Computed values

At the binary-encounter-Bethe (BEB) theory on G0W0 levels//ωB97X-D3(BJ) level, gaseous IrMe(CO)4 (name: tetracarbonyl(methyl)iridium) (remark: not checked against measurements) shows a k_iz (Maxwellian, T_e = 2 eV) of 5.8e-16 m³/s, a k_iz (Maxwellian, T_e = 3 eV) of 4.2e-15 m³/s, a k_iz (Maxwellian, T_e = 5 eV) of 2.6e-14 m³/s and a k_iz (Maxwellian, T_e = 10 eV) of 1.4e-13 m³/s.

According to binary-encounter-Bethe (BEB) theory on G0W0 levels//ωB97X-D3(BJ), gaseous SiClBr2 (name: dibromochlorosilyl radical) (remark: not checked against measurements) has a k_iz (Maxwellian, T_e = 2 eV) of 4.3e-16 m³/s, a k_iz (Maxwellian, T_e = 3 eV) of 3.6e-15 m³/s, a k_iz (Maxwellian, T_e = 5 eV) of 2.3e-14 m³/s and a k_iz (Maxwellian, T_e = 10 eV) of 1.2e-13 m³/s.

At the binary-encounter-Bethe (BEB) theory on G0W0 levels//ωB97X-D3(BJ) level, gaseous PtMe2(PMe3) (name: dimethyl(trimethylphosphine)platinum) (remark: not checked against measurements) shows a k_iz (Maxwellian, T_e = 2 eV) of 1.7e-15 m³/s, a k_iz (Maxwellian, T_e = 3 eV) of 1e-14 m³/s, a k_iz (Maxwellian, T_e = 5 eV) of 5.3e-14 m³/s and a k_iz (Maxwellian, T_e = 10 eV) of 2.4e-13 m³/s.

At the binary-encounter-Bethe (BEB) theory on G0W0 levels//ωB97X-D3(BJ) level, gaseous RuBr2(CO)2 (name: dibromodicarbonylruthenium) (remark: not checked against measurements) shows a k_iz (Maxwellian, T_e = 2 eV) of 6.8e-16 m³/s, a k_iz (Maxwellian, T_e = 3 eV) of 5.1e-15 m³/s, a k_iz (Maxwellian, T_e = 5 eV) of 3.1e-14 m³/s and a k_iz (Maxwellian, T_e = 10 eV) of 1.5e-13 m³/s.